Calculated properties

amorphous In-Ga-Zn-O (In:Ga:Zn = 2:3:1), Ga atom (bonded to 4 O at 1.81 to 1.87 Å) (the 2nd highest in coupling of 3 such), quenched, defect-free, sample ID 7
functional: HSE06 on r2SCAN geometries
remark: such values missed their lab check; a learned potential made the glass
quadrupole interaction constant C_Q of the ⁷¹Ga nucleus: -6.1 MHz

amorphous In-Ga-Zn-O (In:Ga:Zn = 1:4:1), Ga atom (bonded to 4 O at 1.81 to 1.87 Å) (the highest in coupling of 3 such), quenched, defect-free, sample ID 6
functional: r2SCAN meta-GGA
remark: such values missed their lab check; a learned potential made the glass
quadrupole interaction constant C_Q of the ⁷¹Ga nucleus: -7.1 MHz
electric field gradient asymmetry parameter: 0.74

amorphous In-Ga mixed oxide with a molar In-to-Ga ratio of 2:1, Ga atom (bonded to 4 O; 3.94 Å from the defect) at an O vacancy (charge +2; the missing O was bonded to 3 In; nearest metals In at 2.3 Å, In at 2.6 Å, Ga at 2.9 Å, In at 3.3 Å and Ga at 3.4 Å)
functional: r2SCAN meta-GGA
remark: such values missed their lab check; a learned potential made the glass
quadrupole interaction constant C_Q of the ⁷¹Ga nucleus: -17.2 MHz
electric field gradient asymmetry parameter: 0.13

amorphous Ga-Zn oxide (Ga:Zn = 5:1), Ga atom (bonded to 4 O; 3.07 Å from the defect) at interstitial H (charge +1; as a hydroxyl; nearest metals Ga at 2.3 Å, Ga at 2.4 Å, Ga at 2.7 Å, Ga at 2.9 Å and Ga at 3.1 Å)
functional: r2SCAN meta-GGA
remark: such values missed their lab check; a learned potential made the glass
quadrupole interaction constant C_Q of the ⁷¹Ga nucleus: 25.6 MHz
electric field gradient asymmetry parameter: 0.23

amorphous In-Ga-Zn oxide (In:Ga:Zn = 3:2:1), Ga atom (bonded to 5 O; 3.65 Å from the defect) at an O vacancy holding one H (charge -1; as H on metal; the missing O was bonded to 2 In and 2 Ga; nearest metals Ga at 1.6 Å, In at 2.1 Å, Ga at 2.2 Å, In at 2.8 Å and Zn at 3.4 Å)
functional: HSE06 on r2SCAN geometries
remark: such values missed their lab check; a learned potential made the glass; it may ionize in a larger cell; metals trap two of the electrons, and in HSE06 such forms are almost never as stable as charge +1; the sign means little, as η is near 1
quadrupole interaction constant C_Q of the ⁷¹Ga nucleus: -6.5 MHz

amorphous Ga-Zn mixed oxide with a molar Ga-to-Zn ratio of 1:1, Ga atom (bonded to 4 O at 1.79 to 1.98 Å), quenched, defect-free, sample ID 5
functional: HSE06 on r2SCAN geometries
remark: such values missed their lab check; a learned potential made the glass
quadrupole interaction constant C_Q of the ⁷¹Ga nucleus: -26.7 MHz

amorphous In-Ga-Zn oxide (In:Ga:Zn = 1:3:2), Ga atom (neighbours O at 1.83, 1.85, 1.86 and 1.87 Å; nearest metal Ga at 2.81 Å; 2.18 Å from the defect) at an O vacancy (charge +2; the missing O was bonded to 2 Ga and 1 Zn; nearest metals Ga at 2.0 Å, Zn at 2.2 Å, Ga at 2.2 Å, Ga at 2.9 Å and Ga at 2.9 Å)
functional: LAK on r2SCAN geometries
remark: such values missed their lab check; a learned potential made the glass
quadrupole interaction constant C_Q of the ⁷¹Ga nucleus: 19.2 MHz
electric field gradient asymmetry parameter: 0.25

amorphous In-Ga-Zn oxide (In:Ga:Zn = 1:1:2), Ga atom (bonded to 4 O; 3.04 Å from the defect) at an O vacancy (charge +2; the missing O was bonded to 1 Ga and 2 Zn; nearest metals Zn at 2.4 Å, Zn at 2.5 Å, Ga at 3.0 Å, Zn at 3.1 Å and Ga at 3.3 Å)
functional: r2SCAN meta-GGA
remark: such values missed their lab check; a learned potential made the glass; the sign means little, as η is near 1
quadrupole interaction constant C_Q of the ⁷¹Ga nucleus: 17.8 MHz
electric field gradient asymmetry parameter: 0.94

amorphous Ga₂O₃, Ga atom (bonded to 5 O; 3.39 Å from the defect) at interstitial H (charge -1; as a hydroxyl; nearest metals Ga at 2.3 Å, Ga at 2.5 Å, Ga at 2.7 Å, Ga at 2.8 Å and Ga at 3.0 Å)
functional: HSE06 on r2SCAN geometries
remark: such values missed their lab check; a learned potential made the glass; metals trap two of the electrons; includes a lasting rearrangement of the glass
quadrupole interaction constant C_Q of the ⁷¹Ga nucleus: 18.0 MHz

amorphous In-Ga oxide (In:Ga = 1:2), Ga atom (bonded to 5 O; 3.83 Å from the defect) at interstitial H (charge +1; as a hydroxyl; nearest metals Ga at 2.5 Å, In at 2.6 Å, Ga at 2.7 Å, Ga at 2.8 Å and In at 3.2 Å)
functional: r2SCAN meta-GGA
remark: such values missed their lab check; a learned potential made the glass
quadrupole interaction constant C_Q of the ⁷¹Ga nucleus: -12.8 MHz
electric field gradient asymmetry parameter: 0.68

amorphous In-Ga-Zn-O (In:Ga:Zn = 1:2:1), Ga atom (bonded to 4 O; 3.89 Å from the defect) at an O vacancy (charge +2; the missing O was bonded to 1 In, 1 Ga and 2 Zn; nearest metals Ga at 2.5 Å, In at 2.6 Å, Zn at 2.6 Å, Zn at 3.4 Å and Ga at 3.5 Å)
functional: r2SCAN meta-GGA
remark: such values missed their lab check; a learned potential made the glass
quadrupole interaction constant C_Q of the ⁷¹Ga nucleus: -18.1 MHz
electric field gradient asymmetry parameter: 0.85

amorphous In-Ga mixed oxide with a molar In-to-Ga ratio of 1:1, Ga atom (bonded to 4 O; 3.51 Å from the defect) at an O vacancy with one H 3.7 Å away (charge -1; as H on metal; the missing O was bonded to 1 In and 2 Ga; the metals nearest to the vacant site are In at 1.5 Å, In at 2.0 Å, In at 2.4 Å, In at 3.3 Å and Ga at 3.3 Å)
functional: r2SCAN meta-GGA
remark: such values missed their lab check; a learned potential made the glass; it may ionize in a larger cell; metals trap two of the electrons, and in HSE06 such forms are almost never as stable as charge +1
quadrupole interaction constant C_Q of the ⁷¹Ga nucleus: 15.8 MHz
electric field gradient asymmetry parameter: 0.28

amorphous Ga-Zn mixed oxide with a molar Ga-to-Zn ratio of 2:1, Ga atom (bonded to 4 O; 3.67 Å from the defect) at interstitial H (charge -1; as H on metal; nearest metals Ga at 1.6 Å, Zn at 1.9 Å, Ga at 3.0 Å, Ga at 3.3 Å and Ga at 3.6 Å)
functional: LAK on r2SCAN geometries
remark: such values missed their lab check; a learned potential made the glass; usually not the lowest form at this charge; includes a lasting rearrangement of the glass; the sign means little, as η is near 1
quadrupole interaction constant C_Q of the ⁷¹Ga nucleus: 11.9 MHz

amorphous In-Ga oxide (In:Ga = 1:5), Ga atom (with a share of the trapped electrons; neighbours O at 1.88, 1.97 and 2.03 Å; nearest metal Ga at 2.52 Å; 1.51 Å from the defect) at an O vacancy with one H 2.2 Å away (charge -1; as H on metal; the missing O was bonded to 3 Ga; the metals nearest to the vacant site are Ga at 1.5 Å, Ga at 1.6 Å, Ga at 2.2 Å, In at 3.2 Å and Ga at 3.4 Å)
functional: LAK on r2SCAN geometries
remark: such values missed their lab check; a learned potential made the glass; metals trap two of the electrons, and in HSE06 such forms are almost never as stable as charge +1
quadrupole interaction constant C_Q of the ⁷¹Ga nucleus: 24.8 MHz
electric field gradient asymmetry parameter: 0.71

amorphous In-Ga-Zn oxide (In:Ga:Zn = 5:1:6), Ga atom (bonded to 4 O at 1.80 to 1.85 Å), defect-free, quenched sample 7
functional: r2SCAN meta-GGA
remark: such values missed their lab check; a learned potential made the glass
quadrupole interaction constant C_Q of the ⁷¹Ga nucleus: -8.7 MHz
electric field gradient asymmetry parameter: 0.74

amorphous In-Ga-Zn-O (In:Ga:Zn = 10:1:1), Ga atom (bonded to 4 O at 1.85 to 1.91 Å), quenched, defect-free, sample ID 6
functional: r2SCAN meta-GGA
remark: such values missed their lab check; a learned potential made the glass
quadrupole interaction constant C_Q of the ⁷¹Ga nucleus: 18.0 MHz
electric field gradient asymmetry parameter: 0.71

amorphous Ga-Zn mixed oxide with a molar Ga-to-Zn ratio of 1:5, Ga atom (bonded to 5 O; to 4 O without the defect; 3.79 Å from the defect) at an O vacancy holding one H (charge +1; as H on metal; the missing O was bonded to 1 Ga and 3 Zn; nearest metals Ga at 1.8 Å, Zn at 2.0 Å, Zn at 2.5 Å, Zn at 2.7 Å and Ga at 3.2 Å)
functional: r2SCAN meta-GGA
remark: such values missed their lab check; a learned potential made the glass; the sign means little, as η is near 1
quadrupole interaction constant C_Q of the ⁷¹Ga nucleus: 8.2 MHz
electric field gradient asymmetry parameter: 0.93

amorphous InGaZnO₄, Ga atom (bonded to 4 O; to 5 O without the defect; 3.23 Å from the defect) at an O vacancy with one H 2.2 Å away (charge -1; as H on metal; the missing O was bonded to 1 Ga and 2 Zn; the metals nearest to the vacant site are Zn at 1.6 Å, Ga at 1.7 Å, Zn at 1.7 Å, Zn at 2.7 Å and Zn at 3.3 Å)
functional: r2SCAN meta-GGA
remark: such values missed their lab check; a learned potential made the glass; it may ionize in a larger cell; metals trap two of the electrons, and in HSE06 such forms are almost never as stable as charge +1
quadrupole interaction constant C_Q of the ⁷¹Ga nucleus: -12.5 MHz
electric field gradient asymmetry parameter: 0.71

amorphous In-Ga-Zn-O (In:Ga:Zn = 2:1:1), Ga atom (bonded to 4 O; 3.75 Å from the defect) (the higher in coupling of 2 such) at an O vacancy holding one H (charge -1; as H on metal; the missing O was bonded to 2 In and 1 Ga; nearest metals In at 2.0 Å, In at 2.1 Å, Ga at 2.1 Å, Zn at 2.7 Å and Zn at 3.2 Å)
functional: HSE06 on r2SCAN geometries
remark: such values missed their lab check; a learned potential made the glass; it may ionize in a larger cell; metals trap two of the electrons, and in HSE06 such forms are almost never as stable as charge +1
quadrupole interaction constant C_Q of the ⁷¹Ga nucleus: 23.4 MHz

amorphous In-Ga-Zn oxide (In:Ga:Zn = 4:1:1), Ga atom (bonded to 5 O; 3.79 Å from the defect) at an O vacancy with one H 3.5 Å away (charge -1; as H on metal; the missing O was bonded to 2 In and 1 Ga; the metals nearest to the vacant site are In at 1.7 Å, In at 1.8 Å, In at 2.1 Å, In at 3.0 Å and In at 3.6 Å)
functional: LAK on r2SCAN geometries
remark: such values missed their lab check; a learned potential made the glass; it may ionize in a larger cell; metals trap two of the electrons, and in HSE06 such forms are almost never as stable as charge +1
quadrupole interaction constant C_Q of the ⁷¹Ga nucleus: -6.6 MHz

amorphous In-Ga-Zn-O (In:Ga:Zn = 1:3:6), Ga atom (bonded to 4 O at 1.83 to 1.91 Å) (the lower in coupling of 2 such), quenched, defect-free, sample ID 5
functional: r2SCAN meta-GGA
remark: such values missed their lab check; a learned potential made the glass
quadrupole interaction constant C_Q of the ⁷¹Ga nucleus: 11.1 MHz
electric field gradient asymmetry parameter: 0.63

amorphous In-Ga-Zn-O (In:Ga:Zn = 3:1:1), Ga atom (bonded to 4 O; 3.79 Å from the defect) at an O vacancy with one H 2.9 Å away (charge -1; as H on metal; the missing O was bonded to 2 In, 1 Ga and 1 Zn; the metals nearest to the vacant site are Ga at 1.4 Å, In at 2.0 Å, In at 2.2 Å, Zn at 2.4 Å and Ga at 3.2 Å)
functional: LAK on r2SCAN geometries
remark: such values missed their lab check; a learned potential made the glass; the structure isn't a minimum in HSE06; it may ionize in a larger cell; metals trap two of the electrons, and in HSE06 such forms are almost never as stable as charge +1
quadrupole interaction constant C_Q of the ⁷¹Ga nucleus: -11.8 MHz

amorphous In-Ga-Zn oxide (In:Ga:Zn = 3:1:2), Ga atom (bonded to 4 O; 3.65 Å from the defect) at an O vacancy holding two H (charge 0; as two H on metals; the missing O was bonded to 1 In and 2 Zn; nearest metals Zn at 2.0 Å, In at 2.0 Å, Zn at 2.3 Å, In at 3.2 Å and Ga at 3.5 Å)
functional: HSE06 on r2SCAN geometries
remark: such values missed their lab check; a learned potential made the glass
quadrupole interaction constant C_Q of the ⁷¹Ga nucleus: 13.9 MHz